First-principles data

Formula  Symmetry  System  Theory  Remark  Result
rutile titanium dioxide  -  titanium–oxygen divacancy (V_Ti–V_O), charge -1, spin 1/2, about C1 symmetry, nucleus: O with 2 Ti at 1.98 to 2.01 Å, with the most spin  HSE  this charge is never the stable one  spin-up minus spin-down p occupation in the atom's PAW sphere 0.699 electrons
reaction [Mn(H2O)6]²⁺ + C2H3O2⁻ ⇌ [Mn(C2H3O2)(H2O)4]⁺ + 2 H2O in aqueous solution  -  ligand, in any protonation state: acetate  PBE0-D3(BJ)/SMD//B3LYP-D4 with 12 explicit outer waters  the same calculation in ωB97M-V/SMD missed its lab check; the method's mean absolute error on like measurements is 2.2 log units; a structure keeps a stray imaginary mode  log K for binding at 25 °C 2.0
Al5W  P6322  W vacancy  RPBE + dilute-defect thermodynamics  the same calculation in r2SCAN missed its lab check on diffusion in compounds  effective formation energy at 300 °C in the stoichiometric crystal 1.82 eV; effective formation energy at 300 °C with 0.2 at.% excess Al 0.74 eV; effective formation energy at 300 °C with 0.2 at.% excess W 3.20 eV
polar orthorhombic (Pca21) ZrO2 with Gd on 6.25% of the cation sites and compensating vacancies on 1.56% of the O sites  -  single-domain (001) epitaxial film at +3% in-plane biaxial strain, single Zr30Gd2O63 SQS, 1 ∥ long axis, 3 ∥ polarization defined relative to the fluorite phase  GGA-PBEsol  not checked against measurements  C11 175 GPa; C22 310 GPa; C33 314 GPa; C23 99 GPa; C13 61 GPa; C12 38 GPa
CH3NCH2CHN(CH2)CH3 adsorbed on CoSi(100) exposing both Co and Si atoms  -  -  rev-vdW-DF2  -  d(C_ads–Si_surf), shortest 1.95 Å; d(N_ads–Co_surf), shortest 2.01 Å; d(C_ads–Co_surf), shortest 1.98 Å; d(N_ads–Si_surf), shortest 1.84 Å; longest C-N bond length in the adsorbate 1.50 Å; C–C bond length in the adsorbate 1.52 Å
C15 TiCr2  -  -  TASK  not checked against measurements  Sharvin conductance per unit area through the (001) plane 0.535 ×10¹⁵ S/m²; Sharvin conductance per unit area through the (110) plane 0.546 ×10¹⁵ S/m²; Sharvin conductance per unit area through the (111) plane 0.544 ×10¹⁵ S/m²; ballistic conductance per area, mean over all planes 0.546 ×10¹⁵ S/m²
gallium arsenide  F-43m  stretched along [110], otherwise unconstrained  HSE06 on r2SCAN geometries  the same calculation in r2SCAN missed its lab check; a rough estimate, from a coarse k-mesh  theoretical tensile strength (estimated at the strain of the r2SCAN stress peak) 14.1 GPa
clean Si(001)-2×1 with a single P atom at the nearest non-bonded equivalent surface site  -  reaction GeH4(g) → GeH3* + H* (dissociative adsorption) at the two atoms of one dimer (bare Si and bare Si), in-plane supercell area 2.36 nm²  transition-state theory on HSE06-D3(BJ)//r2SCAN+rVV10  r2SCAN+rVV10 missed its lab check on barriers  log10 of the rate constant in s⁻¹ from the adsorbed state at 800 °C 10.8; log10 of the rate constant in s⁻¹ from the adsorbed state at 1000 °C 11.0
gaseous ReO3  -  name: rhenium trioxide  binary-encounter-Bethe (BEB) theory on Hartree-Fock orbitals with an ωB97M-V threshold  not checked against measurements; its ionization threshold is unsure; Hartree-Fock's electronic state may differ from DFT's  rate coefficient for ionization by electron impact (Maxwell–Boltzmann distribution, k_BT_e = 2 eV) 4.2e-17 m³/s; rate coefficient for ionization by electron impact (Maxwell–Boltzmann distribution, k_BT_e = 3 eV) 5.3e-16 m³/s; rate coefficient for ionization by electron impact (Maxwell–Boltzmann distribution, k_BT_e = 5 eV) 5e-15 m³/s; rate coefficient for ionization by electron impact (Maxwell–Boltzmann distribution, k_BT_e = 10 eV) 3.5e-14 m³/s
Hf-doped rutile TiO2 (1 Hf replacing Ti in 8 formula units)  -  (101) epilayer on IrO2 with no strain relaxation, P-1 structure, axes of the rutile prototype  PBEsol on r2SCAN+rVV10 geometries  this method missed its lab check; for one orientation of the dopants  optical dielectric constant along the a axis 7.12; high-frequency dielectric constant along b 6.85; optical permittivity ε∞ along c 8.13
Rh2Si  Pnma  Rh excess of 0.2 at.%  PBEsol + transition-state theory with r2SCAN vibrations  the same calculation in r2SCAN missed its lab check on diffusion in compounds; a lower path may exist  Arrhenius activation energy of the b-axis net-transport diffusion coefficient (not the tracer one) of Rh at 300 °C 3.07 eV; log₁₀(Db / cm² s⁻¹) for net Rh transport at 100 °C (non-tracer) -42.1; log₁₀(Db / cm² s⁻¹) for net Rh transport at 300 °C (non-tracer) -27.6; log₁₀(Db / cm² s⁻¹) for net Rh transport at 400 °C (non-tracer) -23.6
RuCpEt(CO)2 adsorbed on Ru(0001), with a quarter layer of O in hcp hollows (2×2)  -  coverage 0.99 per nm², reacted: split into RuC7H5O2 (on Ru) and C2H5 (on Ru), 1 Ru-C bond opened  r2SCAN+rVV10  not checked against measurements; other products may be lower  reaction energy for chemisorption from the gas, with reaction at the surface (negative = exothermic) -3.54 eV
Y2O3(111) (bixbyite, Ia-3, fluorinated surface, 3.1 F/nm²)  -  reaction Y* + 3 F* + 3 HCl(g) → Y vacancy + YCl3(g) + 3 HF(g) at a top Y atom (originally bonded to 3 O and 3 F), 1.94 nm² slab cell  rev-vdW-DF2//r2SCAN+rVV10  r2SCAN+rVV10 missed its lab check on which materials etch  total reaction energy per atom removed 8.16 eV
amorphous In-Ga-Zn oxide (In:Ga:Zn = 2:2:1)  -  O atom (of a hydroxyl; neighbours Ga at 1.89 Å (which has 4 O), In at 2.17 Å (6 O); H at 0.994 Å; 0.99 Å from the defect) at interstitial H (charge +1; as a hydroxyl; nearest metals Ga at 2.4 Å, In at 2.5 Å, Ga at 2.7 Å, Ga at 2.8 Å and In at 3.2 Å), 1 eV broadening, energy scale calibrated to ZnO's measured peak  r2SCAN with a full core hole  such values missed their lab check; a learned potential made the glass  O K-edge XANES onset energy at σ = 0.25 Mb 533.41 eV; O K-edge XAS centroid (528–548 eV) 539.63 eV; O K-edge XAS peak position (only peak) 539.3 eV
gas-phase silyl group transfer between TiI4 and Si2H6 producing Ti(SiH3)I3 and SiH3I  -  -  r2SCAN-D4//ωB97X-D3(BJ)  not checked against measurements  enthalpy of reaction at 298 K 94.5 kJ mol⁻¹
beryllium telluride  F-43m  (111) lamella of four hexagonal-stacked layers, for the two interfaces together  r²SCAN  -  expansion normal to the fault plane 0.086 Å; change in electron potential energy across the fault in the direction of the cation face -0.087 eV
polar o-phase (Pca21) Hf0.25Zr0.75O2 containing uncompensated O vacancies at a site concentration of 6.25%  -  zero stress, single Zr24Hf8O60 SQS, single domain, axis 1 ∥ long axis, axis 3 ∥ P (fluorite reference)  HSE  not checked against measurements  piezoelectric stress constant e33 -1.84 C/m2; piezoelectric stress constant e31 -1.60 C/m2; piezoelectric stress constant e32 -1.63 C/m2; piezoelectric stress constant e15 -0.26 C/m2; piezoelectric stress constant e24 0.56 C/m2
free pair of neutral helium and iridium atoms  -  lowest unrestricted SCF solution located  scalar-relativistic r2SCAN  -  net number of unpaired electrons at 2.6 Å 3; net number of unpaired electrons at 2.8 Å 3
amorphous phase of In-Ga-Zn-O with 3:2:1 cation stoichiometry  -  Zn atom (bonded to 4 O at 1.89 to 2.05 Å) (the higher in coupling of 2 such), non-defective cell, melt-quench realization 2  r²SCAN  such values missed their lab check; a learned potential made the glass  ⁶⁷Zn C_Q 21.2 MHz; EFG tensor asymmetry 0.63
reduced-density amorphous InGaZnO4 (ρ = 5.53 g cm⁻³)  -  O atom (of a hydroxyl; neighbours Zn at 2.05 Å (which has 5 O), In at 2.22 Å (6 O), In at 2.25 Å (6 O); H at 0.967 Å; 0.97 Å from the defect) at interstitial H (charge +1; as a hydroxyl; nearest metals Zn at 2.6 Å, In at 2.7 Å, In at 2.8 Å, Ga at 3.2 Å and Ga at 3.2 Å)  HSE06 on r2SCAN geometries  such values missed their lab check; a learned potential made the glass; includes a lasting rearrangement of the glass  electric quadrupole coupling constant C_Q of the O-17 nucleus -6.55 MHz; EFG tensor asymmetry 0.23
amorphous In-Ga-Zn oxide (In:Ga:Zn = 1:1:2)  -  O atom (bonded to 2 Ga and 1 Zn at 1.82 to 2.01 Å), defect-free, quenched sample 6  r²SCAN  such values missed their lab check; a learned potential made the glass  electric quadrupole coupling constant C_Q of the O-17 nucleus 5.14 MHz; EFG tensor asymmetry 0.71
second transition state in the aqueous cleavage of the Si-O bond of Si(OH)3-OH by HO2⁻ (keeping its O-O bond)  -  3 further explicit waters, etchant at 1 mol/L, associative path; at this point: Si-O breaks and H transfer  B3LYP-D4/C-PCM  -  Si–O(leaving group) distance 2.008 Å; magnitude of the imaginary wavenumber 181 1/cm
non-crystalline Al2O3 carrying 7.2 OH per nm² of surface  -  surface O atom (bonded to H and 2 Al; donating an H bond to O; 2.5 Å below the adsorbate-free surface's top heavy atom) beside intact adsorbed WOCl4, adsorbed at a surface density of 0.90 × 10¹⁴ per cm²  r2SCAN+rVV10  one small patch, and a learned potential made the glass; the surface is metastable, as it has a lower form; a bond of the surface opens  O-H bond distance 1.01 Å; minimum bond distance r_min(O–Al) 1.78 Å; length of the longest oxygen–aluminum bond 1.79 Å; r(H···O) as hydrogen-bond donor 1.65 Å
the gas-phase reaction ZnH(OMe) → Zn(OMe) + H  -  -  a collision-limit estimate on ωB97M(2)//PBE0-D3(BJ)  not checked against measurements  common logarithm of an upper bound on the high-pressure-limit rate constant in s⁻¹ at 200 °C -20.9; common logarithm of an upper bound on the high-pressure-limit rate constant in s⁻¹ at 300 °C -14.4; common logarithm of an upper bound on the high-pressure-limit rate constant in s⁻¹ at 400 °C -9.8